Computed values

We ran HSEsol on Al3 Ga3 In1 P7 (space group R3m) and found that its calculated band gap is 1.66 eV.
We ran DFT-HSE06 on Al2 In1 Li3 Y6 (space group Immm) and found that its density of states within about 0.4 eV of the Fermi level is 0.564 states/eV per atom.
We ran HSE03 on Be1 Cd2 S1 Se2 (space group P3m1) and found that its mean electron mass is 0.16 m_e.
When Au1 O2 Rh1 (space group P63/mmc) is calculated with DFT-r2SCAN, the calculated smallest direct gap is 1.481 eV.
We ran DFT-PBEsol on Br1 I1 O1 Sr2 (space group Ima2) (-1.5% (100) biaxial strain) and found that its static permittivity is 10.6.
We ran DFT-HSE06 on ordered Ta0.25Nb0.75N (space group Cmm2) and found that its calculated band gap is 0.00 eV.
We ran DFT-r2SCAN on B2NP (space group I-42d) (-3.6% biaxial strain in the (001) plane) and found that its energy relative to the unstrained cell is 43.07 meV/atom and its mean in-plane stress, positive in tension is -23.24 GPa.
We ran DFT (LDA) on Ba1 F1 Na1 Se1 (space group P4/nmm) and found that its mean electronic relative permittivity is 4.188 and its long-wavelength refractive index (mean over directions) is 2.047.
We ran DFT-PBEsol on Au1 Eu1 Mg2 (space group Cmcm) and found that its lattice constant a is 4.346 Å, its lattice constant b is 10.61 Å, its lattice constant c is 8.262 Å, its density is 6.934 g/cm³, its mean distance to the nearest neighbour is 2.885 Å and its mean distance from Au to its 9 nearest neighbours is 2.920 Å.
When N1 O1 Se2 (space group P-1) is calculated with r2SCAN+D3(BJ), the lowest optical phonon at the zone centre (negative if imaginary) is 38.22 cm⁻¹.
We ran LDA+SOC on lead(IV) chloride (PbCl4) (space group C2/c) (pressure: 1.5 GPa) (remark: without LO-TO splitting) and found that its top optical phonon is 336 cm-1.
When TiCu (space group Pmmm) (on the lattice of TiIr) is calculated with TPSS, the net moment is 0.50 μB/atom.